{"compound": "N diffusion along the Σ5 (210)[001] symmetric tilt grain boundary in fcc Au", "method": "PBEsol", "remark": "the same calculation in r2SCAN missed its lab check", "segregation energy from its most stable site in bulk Au (negative if bound) [eV]": -0.73}